First-principles data

PtIr2 (I4/mmm), palladium-on-platinum substitution, 1 in 9 by PBEsol => DOS within ~0.4 eV of E_F 1.195 states/eV per atom
MgTi4InN2 (P-6m2), F substituting for N, 1 in 8 by PBEsol => DOS within ~0.4 eV of E_F 0.606 states/eV per atom
Mo3C2Si (P63/mmc), Re substituting for Mo (6-fold site), 1 in 24 by HSE06 => DOS within ~0.4 eV of E_F 0.529 states/eV per atom
CuNi2Ti (Pmmn), zirconium-on-titanium substitution, 1 in 8 by PBEsol => DOS within ~0.4 eV of E_F 0.557 states/eV per atom
Au2CoSc3 (P4/mmm), niobium-on-scandium substitution (13-fold site), 1 in 12 by mBEEF => DOS within ~0.4 eV of E_F 0.599 states/eV per atom, degree of spin polarisation around E_F 8.08 %, largest local magnetic moment (spin contribution) 1.507 Bohr magnetons
Nb3Ti2CN4 (P-6m2), neutral native carbon interstitial, 40-atom cell by v2-sregTM => DOS within ~0.4 eV of E_F 0.418 states/eV per atom
Ga6Sr (P4/mmm), silicon-on-gallium substitution (3-fold site), 1 in 24 by HSE06 => DOS within ~0.4 eV of E_F 0.243 states/eV per atom
IrCaB (C2/m) by GAM => DOS within ~0.4 eV of E_F 0.285 states/eV per atom
Ba2MgCd (P4/mmm) by BEEF-vdW => DOS within ~0.4 eV of E_F 0.945 states/eV per atom, arithmetic mean of the Voigt and Reuss shear moduli 11.20 GPa, VRH Young's modulus 27.81 GPa, ΔE_mix vs. Pmma BaMg and Pmma BaCd 4.929 meV/atom, Hill-averaged Poisson ratio 0.241, polycrystalline longitudinal sound velocity 2.785 km/s
Mg4Rh2AuCu (R-3m) by HSEsol => DOS within ~0.4 eV of E_F 0.314 states/eV per atom
Zn4NiRh3 (P4/mmm) by r2SCAN+rVV10 => DOS within ~0.4 eV of E_F 0.539 states/eV per atom
Sn2ZnRh4Fe (P4/mmm) by HSE06 => DOS within ~0.4 eV of E_F 0.299 states/eV per atom, degree of spin polarisation around E_F -32.63 %, largest local magnetic moment (spin contribution) 3.663 Bohr magnetons
Mg2Au2Ag (P4/mbm), neutral Au-on-Mg antisite, 30-atom cell by LDA => DOS within ~0.4 eV of E_F 0.294 states/eV per atom
In8NiSc2 (P4/mmm), neutral scandium-site vacancy, 33-atom cell by r²SCAN => DOS within ~0.4 eV of E_F 0.386 states/eV per atom
OsLiBa2O6 (Fm-3m), sulfur-on-oxygen substitution, 16.7% S by PBEsol => DOS within ~0.4 eV of E_F 0.541 states/eV per atom
GaGeSb (R-3m), neutral H interstitial, 24-atom cell by r2SCAN+SOC => DOS within ~0.4 eV of E_F 0.168 states/eV per atom
Al2ZnAg9 (P4/mmm) by r²SCAN => DOS within ~0.4 eV of E_F 0.279 states/eV per atom
Ag6AuPd (P-6m2) by rMS-RPBEl => DOS within ~0.4 eV of E_F 0.285 states/eV per atom
Ta4NbCN4 (P3m1), Mo substituting for Nb, 1 in 4 by PBEsol => DOS within ~0.4 eV of E_F 0.284 states/eV per atom
Zr6O3N (R3) by HSE06 => DOS within ~0.4 eV of E_F 0.297 states/eV per atom
Ag2Cu (P-3m1), Cd substituting for Ag (site 1 of 3), 1 in 24 by vdW-DF-cx => DOS within ~0.4 eV of E_F 0.270 states/eV per atom
Mn2CuS4 (Fd-3m), nitrogen-on-sulfur substitution, 6.25% N by GAM => DOS within ~0.4 eV of E_F 0.439 states/eV per atom, degree of spin polarisation around E_F 39.25 %, net spin magnetization integrated over the cell 26.39 Bohr magnetons, largest local magnetic moment (spin contribution) 3.479 Bohr magnetons
Cu2YMg2Ge2 (R-3m) by HSE06 => DOS within ~0.4 eV of E_F 0.177 states/eV per atom
PtNi3Fe4 (I4/mmm) by PBEsol => DOS within ~0.4 eV of E_F 0.822 states/eV per atom, degree of spin polarisation around E_F -29.15 %, largest local magnetic moment (spin contribution) 2.634 Bohr magnetons, magnetocrystalline anisotropy energy (MAE, easy axis positive) 0.152 meV/atom, E_MCA/V (easy axis positive) 2.120 MJ/m³, orbital part of the moment on the most strongly magnetic element 0.059 Bohr magnetons
1T-NbTe2, tin-on-tellurium substitution, 5.56% Sn by rVV10 (remark: doubtful: the cells may differ in a second way, such as a distortion that only some of them made, so their differences needn't come from the stated change) => DOS within ~0.4 eV of E_F 0.541 states/eV per atom
ScHCl (R-3m), neutral H vacancy, 24-atom cell by r2SCAN+D3(BJ) => DOS within ~0.4 eV of E_F 0.111 states/eV per atom
Sc3Te4 (Cmmm) by HSE12s => DOS within ~0.4 eV of E_F 0.315 states/eV per atom
Sc2C (P-3m1), Nb substituting for Sc, 1 in 18 by PBEsol => DOS within ~0.4 eV of E_F 0.843 states/eV per atom
Pd3Pt4Ir (C2/m), neutral palladium-site vacancy (next to 4 Pd and 8 Pt), 32-atom cell by r2SCAN+D3(BJ)+SOC => DOS within ~0.4 eV of E_F 1.283 states/eV per atom
In3Au3Pd2 (P31m), nickel-on-gold substitution, 1 in 9 by r²SCAN => DOS within ~0.4 eV of E_F 0.272 states/eV per atom
Au3Pt2Y3 (P31m), gadolinium-on-yttrium substitution, 1 in 9 by rMS-RPBEl => DOS within ~0.4 eV of E_F 0.544 states/eV per atom, degree of spin polarisation around E_F 1.56 %, net spin magnetization integrated over the cell 7.247 Bohr magnetons, largest local magnetic moment (spin contribution) 6.870 Bohr magnetons
PdMg4Ba (Pmma), neutral barium-site vacancy, 24-atom cell by r²SCAN => DOS within ~0.4 eV of E_F 0.547 states/eV per atom